First-principles data

Within PBEsol, Fe5Co4Pd [#83] is found to have a density of states within about 0.2 eV of the Fermi level of 0.950 states/eV per atom, a spin polarisation near the Fermi level of -70.06 % and a largest spin moment on one atom of 2.740 μB. Ta2NbSi6 [#21] (+1.6% biaxial strain in the (001) plane) was studied in PBEsol, where its density of states within about 0.2 eV of the Fermi level equals 0.355 states/eV per atom. CuPt [#123] (at 3 GPa) was studied in LDA (remark: doubtful), where its density of states within about 0.2 eV of the Fermi level equals 0.922 states/eV per atom. Within LDA, ordered W0.5Mo0.5N [#164] (+1% biaxial strain in the (0001) plane) is found to have a density of states within about 0.2 eV of the Fermi level of 0.450 states/eV per atom and a mean Fermi velocity of 7.135 10⁵ m/s. NiAs-type chromium monotelluride (-2% biaxial strain in the (0001) plane) was studied in BLYP, where its density of states within about 0.2 eV of the Fermi level equals 0.482 states/eV per atom, its mean Fermi velocity equals 3.473 10⁵ m/s, its spin polarisation near the Fermi level equals 73.17 %, its largest spin moment on one atom equals 3.805 μB, its energy relative to the unstrained cell equals 5.799 meV/atom and its mean in-plane stress, positive in tension equals -1.857 GPa. Measurements on unstrained CrTe (NiAs type, P63/mmc) find an ordered moment of 2.45 μB (for Cr). Within PBE, HfTa4N5 [#139] (at 3 GPa) is found to have a density of states within about 0.2 eV of the Fermi level of 0.329 states/eV per atom. Sc6CoTe2 [#189] (-0.5% uniaxial strain along [0001]) was studied in LDA, where its density of states within about 0.2 eV of the Fermi level equals 1.258 states/eV per atom. Within LDA, Fe4Co3Pd [#65] (on the lattice of Fe4Co3Ni) is found to have a density of states within about 0.2 eV of the Fermi level of 1.050 states/eV per atom, a spin polarisation near the Fermi level of -72.10 % and a largest spin moment on one atom of 2.705 μB. Within vdW-DF-C09, NiCu3Al4 [#123] (+1.5% biaxial strain in the (110) plane) is found to have a density of states within about 0.2 eV of the Fermi level of 0.248 states/eV per atom. Ti3Co3Ge2Si [#174] (+3.6% uniaxial strain along [1-100]) was studied in PBEsol, where its density of states within about 0.2 eV of the Fermi level equals 0.858 states/eV per atom, its energy relative to the unstrained cell equals 11.04 meV/atom and its uniaxial stress, positive in tension equals 7.212 GPa. L12 FeNi3 [#221] was studied in r²SCAN, where its density of states within about 0.2 eV of the Fermi level equals 0.587 states/eV per atom, its mean Fermi velocity equals 3.951 10⁵ m/s, its spin polarisation near the Fermi level equals -58.49 % and its largest spin moment on one atom equals 3.135 μB. In experiments on FeNi3 (Pm-3m), the ordered moment is 3 μB (for Fe, ordered alloy, approximate value, neutron scattering). RuCoAl2 [#123] was studied in PBEsol, where its density of states within about 0.2 eV of the Fermi level equals 0.551 states/eV per atom and its mean Fermi velocity equals 4.036 10⁵ m/s. Fe6Ga2C [#123] (-1.2% biaxial strain in the (100) plane) was studied in LDA, where its density of states within about 0.2 eV of the Fermi level equals 0.824 states/eV per atom, its spin polarisation near the Fermi level equals -56.78 % and its largest spin moment on one atom equals 2.217 μB. titanium nitride (TiN) [#225] (on the lattice of ScN) was studied in PBEsol, where its density of states within about 0.2 eV of the Fermi level equals 0.531 states/eV per atom and its mean Fermi velocity equals 5.917 10⁵ m/s. Within PBE, B2 YRh [#221] (remark: doubtful) is found to have a density of states within about 0.2 eV of the Fermi level of 0.565 states/eV per atom and a mean Fermi velocity of 4.853 10⁵ m/s. Co4Al3Fe [P4/mmm] (+3% biaxial strain in the (100) plane, other dimensions held) was studied in PW91, where its density of states within about 0.2 eV of the Fermi level equals 0.397 states/eV per atom, its spin polarisation near the Fermi level equals 42.36 % and its largest spin moment on one atom equals 2.854 μB. Ag3Sb [#187] (+1% biaxial strain in the (0001) plane) was studied in PBE (remark: doubtful), where its density of states within about 0.2 eV of the Fermi level equals 0.354 states/eV per atom and its mean Fermi velocity equals 9.556 10⁵ m/s. V3NbC3Si [#71] was studied in LDA, where its density of states within about 0.2 eV of the Fermi level equals 0.652 states/eV per atom. Cr3Ru3P2 [#6] was studied in PBEsol, where its density of states within about 0.2 eV of the Fermi level equals 0.871 states/eV per atom. Within PW91, Co3Au3Sn2 [#187] (+3% biaxial strain in the (0001) plane, other dimensions held) is found to have a density of states within about 0.2 eV of the Fermi level of 1.191 states/eV per atom, a spin polarisation near the Fermi level of -61.60 % and a largest spin moment on one atom of 1.297 μB. ordered GaP0.5Sb0.5 [#160] was studied in r2SCAN+D3(BJ), where its density of states within about 0.2 eV of the Fermi level equals 0.018 states/eV per atom. Within PBEsol, Pt2GeSi [Pmn21] (+2.4% shear strain between [001] and [100]) is found to have a density of states within about 0.2 eV of the Fermi level of 0.238 states/eV per atom, an energy relative to the unstrained cell of 2.481 meV/atom and a shear stress of 2.111 GPa. Mo2AlB2 [Cmmm] (on the lattice of Mn2AlB2) was studied in AM05, where its density of states within about 0.2 eV of the Fermi level equals 0.297 states/eV per atom. Within r²SCAN, W3Ag [P2/m] (+3% biaxial strain in the (010) plane, other dimensions held) is found to have a density of states within about 0.2 eV of the Fermi level of 0.681 states/eV per atom. W4CS [#119] was studied in AM05, where its density of states within about 0.2 eV of the Fermi level equals 0.589 states/eV per atom. Ti6GaBSb [P-6] (+1% uniaxial strain along [0001]) was studied in r²SCAN, where its density of states within about 0.2 eV of the Fermi level equals 0.623 states/eV per atom. Cr2Tl [I4/mmm] (+1.5% biaxial strain in the (001) plane) was studied in PBEsol, where its density of states within about 0.2 eV of the Fermi level equals 0.955 states/eV per atom, its mean Fermi velocity equals 2.907 10⁵ m/s, its energy relative to the unstrained cell equals 3.808 meV/atom and its mean in-plane stress, positive in tension equals 2.831 GPa. Within PBE, Mo3Ir [#223] (-1.2% biaxial strain in the (001) plane) is found to have a density of states within about 0.2 eV of the Fermi level of 1.145 states/eV per atom. HgTe [P6422] was studied in LDA (remark: doubtful), where its density of states within about 0.2 eV of the Fermi level equals 0.022 states/eV per atom. Within PBEsol, TiTaNb2N4 [#123] (at 6 GPa) is found to have a density of states within about 0.2 eV of the Fermi level of 0.435 states/eV per atom. Within PBEsol, damiaoite (PtIn2) is found to have a density of states within about 0.2 eV of the Fermi level of 0.376 states/eV per atom, a mean Fermi velocity of 11.41 10⁵ m/s, a shear modulus (Hill average) of 30.96 GPa, a Young's modulus (Hill average) of 84.76 GPa, an elastic constant C11 of 145.5 GPa and an elastic constant C12 of 88.79 GPa. Within r²SCAN, NbNiAl2 [#119] is found to have a density of states within about 0.2 eV of the Fermi level of 0.816 states/eV per atom.